Computed values

[HSE06 on r2SCAN geometries] a-GaZnO (Ga:Zn = 1:2), O atom (bonded to 1 Ga and 2 Zn; 2.96 Å from the defect) at an O vacancy holding one H (charge -1; as H on metal; the missing O was bonded to 1 Ga and 3 Zn; nearest metals Zn at 1.8 Å, Zn at 1.9 Å, Zn at 1.9 Å, Ga at 2.3 Å and Zn at 3.2 Å) (remark: such values missed their lab check; a learned potential made the glass; metals trap two of the electrons, and in HSE06 such forms are almost never as stable as charge +1): ¹⁷O NMR quadrupolar coupling parameter C_Q = 5.22 MHz
[HSE06 on r2SCAN geometries] amorphous In-Ga-Zn oxide (In:Ga:Zn = 1:4:1), O atom (bonded to 2 Ga and 1 Zn; 3.07 Å from the defect) at an O vacancy (charge 0; the missing O was bonded to 3 Ga; nearest metals Ga at 2.2 Å, Ga at 2.3 Å, Ga at 2.3 Å, Zn at 2.8 Å and Ga at 3.1 Å) (remark: such values missed their lab check; a learned potential made the glass; includes a lasting rearrangement of the glass): ¹⁷O NMR quadrupolar coupling parameter C_Q = 5.17 MHz
[HSE06 on r2SCAN geometries] a-GaZnO (Ga:Zn = 2:1), O atom (bonded to 2 Ga and 1 Zn; 3.78 Å from the defect) at an O vacancy with one H 2.6 Å away (charge -1; as H on metal; the missing O was bonded to 3 Ga; the metals nearest to the vacant site are Ga at 1.4 Å, Ga at 1.6 Å, Ga at 2.2 Å, Ga at 3.4 Å and Zn at 3.4 Å) (remark: such values missed their lab check; a learned potential made the glass; metals trap two of the electrons): ¹⁷O NMR quadrupolar coupling parameter C_Q = 5.27 MHz
[LAK on r2SCAN geometries] amorphous InGaZnO4 (cooled at 3 K/ps), O atom (bonded to 1 In, 1 Ga and 1 Zn; to 1 In, 2 Ga and 1 Zn without the defect; 1.82 Å from the defect) at interstitial H (charge +1; as a hydroxyl; nearest metals Ga at 2.3 Å, Ga at 2.6 Å, In at 2.8 Å, Zn at 2.9 Å and In at 3.0 Å) (remark: such values missed their lab check; a learned potential made the glass; includes a lasting rearrangement of the glass): ¹⁷O NMR quadrupolar coupling parameter C_Q = -2.96 MHz
[r2SCAN] a-GaZnO (Ga:Zn = 5:1), O atom (bonded to 2 Ga and 1 Zn; to 3 Ga and 1 Zn without the defect; 2.73 Å from the defect) at interstitial H (charge -1; as H on metal; nearest metals Ga at 1.6 Å, Ga at 1.6 Å, Ga at 2.9 Å, Ga at 3.0 Å and Ga at 3.3 Å) (remark: such values missed their lab check; a learned potential made the glass; usually not the lowest form at this charge): ¹⁷O NMR quadrupolar coupling parameter C_Q = 3.54 MHz, EFG asymmetry parameter η = 0.79
[HSE06 on r2SCAN geometries] amorphous mixed oxide of indium, gallium and zinc in the atomic proportions 1:3:2, O atom (bonded to 1 In, 1 Ga and 1 Zn at 1.83 to 2.17 Å), quenched, defect-free, sample ID 6 (remark: such values missed their lab check; a learned potential made the glass): ¹⁷O NMR quadrupolar coupling parameter C_Q = 5.60 MHz
[LAK on r2SCAN geometries] a-InZnO (In:Zn = 1:2), O atom (bonded to 1 In and 3 Zn; 3.25 Å from the defect) at interstitial H (charge -1; as H on metal; nearest metals Zn at 1.6 Å, Zn at 1.7 Å, In at 2.8 Å, Zn at 2.8 Å and Zn at 3.3 Å) (remark: such values missed their lab check; a learned potential made the glass; usually not the lowest form at this charge): ¹⁷O NMR quadrupolar coupling parameter C_Q = -1.24 MHz
[r2SCAN] amorphous In-Ga-Zn oxide (In:Ga:Zn = 1:3:6), O atom (bonded to 4 Zn; 3.09 Å from the defect) at interstitial H (charge +1; as a hydroxyl; nearest metals Zn at 2.4 Å, Zn at 2.4 Å, Zn at 2.5 Å, Ga at 2.6 Å and Zn at 2.6 Å) (remark: such values missed their lab check; a learned potential made the glass): ¹⁷O NMR quadrupolar coupling parameter C_Q = 2.10 MHz, EFG asymmetry parameter η = 0.81
[HSE06 on r2SCAN geometries] amorphous mixed oxide of indium, gallium and zinc in the atomic proportions 4:1:1, O atom (bonded to 2 In and 1 Zn; 3.27 Å from the defect) at an O vacancy (charge +2; the missing O was bonded to 3 In; nearest metals In at 2.3 Å, In at 2.5 Å, In at 2.8 Å, In at 3.0 Å and In at 3.1 Å) (remark: such values missed their lab check; a learned potential made the glass): ¹⁷O NMR quadrupolar coupling parameter C_Q = 4.46 MHz
[LAK on r2SCAN geometries] amorphous mixed oxide of indium, gallium and zinc in the atomic proportions 1:1:2, O atom (bonded to 2 Ga and 1 Zn; 3.16 Å from the defect) at an O vacancy with one H 3.7 Å away (charge -1; as H on metal; the missing O was bonded to 2 Ga and 1 Zn; the metals nearest to the vacant site are Zn at 1.4 Å, In at 1.9 Å, Zn at 2.3 Å, Ga at 3.0 Å and Zn at 3.3 Å) (remark: such values missed their lab check; a learned potential made the glass; metals trap two of the electrons, and in HSE06 such forms are almost never as stable as charge +1): ¹⁷O NMR quadrupolar coupling parameter C_Q = 5.11 MHz
[LAK on r2SCAN geometries] a-InGaO (In:Ga = 1:5), O atom (bonded to 3 Ga; 2.63 Å from the defect) at an O vacancy holding one H (charge +1; as H on metal; the missing O was bonded to 3 Ga; nearest metals Ga at 1.7 Å, Ga at 2.1 Å, Ga at 2.2 Å, Ga at 3.4 Å and Ga at 3.6 Å) (remark: such values missed their lab check; a learned potential made the glass; the structure isn't a minimum in HSE06): ¹⁷O NMR quadrupolar coupling parameter C_Q = 5.39 MHz
[HSE06 on r2SCAN geometries] amorphous In-Ga-Zn oxide (In:Ga:Zn = 1:1:4), O atom (neighbours Zn at 1.96 Å (which has 4 O), Zn at 2.04 Å (4 O), Zn at 2.05 Å (4 O), In at 2.14 Å (5 O); 2.43 Å from the defect) at an O vacancy (charge +2; the missing O was bonded to 1 In and 3 Zn; nearest metals Zn at 1.8 Å, Zn at 2.0 Å, Zn at 2.2 Å, In at 2.4 Å and Ga at 3.5 Å) (remark: such values missed their lab check; a learned potential made the glass; the sign means little, as η is near 1): ¹⁷O NMR quadrupolar coupling parameter C_Q = -2.05 MHz, EFG asymmetry parameter η = 0.93
[r2SCAN] amorphous In-Ga-Zn oxide (In:Ga:Zn = 3:1:1), O atom (bonded to 2 In, 1 Ga and 1 Zn; 2.82 Å from the defect) at interstitial H (charge -1; as a hydroxyl; nearest metals Zn at 2.3 Å, In at 2.4 Å, In at 2.5 Å, In at 3.0 Å and In at 3.2 Å) (remark: such values missed their lab check; a learned potential made the glass; it may ionize in a larger cell; metals trap two of the electrons, and in HSE06 such forms are almost never as stable as charge +1): ¹⁷O NMR quadrupolar coupling parameter C_Q = -3.42 MHz, EFG asymmetry parameter η = 0.67
[LAK on r2SCAN geometries] amorphous Ga-Zn oxide (Ga:Zn = 1:5), O atom (bonded to 4 Zn; 3.07 Å from the defect) at an O vacancy holding one H (charge +1; as H on metal; the missing O was bonded to 1 Ga and 2 Zn; nearest metals Ga at 1.7 Å, Zn at 1.9 Å, Zn at 2.1 Å, Ga at 3.2 Å and Zn at 3.2 Å) (remark: such values missed their lab check; a learned potential made the glass): ¹⁷O NMR quadrupolar coupling parameter C_Q = -1.96 MHz
[LAK on r2SCAN geometries] amorphous mixed oxide of indium, gallium and zinc in the atomic proportions 2:3:1, O atom (bonded to 2 In and 1 Ga; 2.56 Å from the defect) at an O vacancy holding one H (charge +1; as H on metal; the missing O was bonded to 2 In, 1 Ga and 1 Zn; nearest metals Ga at 2.1 Å, In at 2.2 Å, Zn at 2.3 Å, In at 2.9 Å and Ga at 3.5 Å) (remark: such values missed their lab check; a learned potential made the glass): ¹⁷O NMR quadrupolar coupling parameter C_Q = -2.83 MHz
[LAK on r2SCAN geometries] amorphous mixed oxide of indium, gallium and zinc in the atomic proportions 10:1:1, O atom (bonded to 4 In; 3.97 Å from the defect) at interstitial H (charge +1; as a hydroxyl; nearest metals In at 2.8 Å, In at 2.9 Å, In at 2.9 Å, In at 3.0 Å and In at 3.0 Å) (remark: such values missed their lab check; a learned potential made the glass; includes a lasting rearrangement of the glass; the sign means little, as η is near 1): ¹⁷O NMR quadrupolar coupling parameter C_Q = 1.68 MHz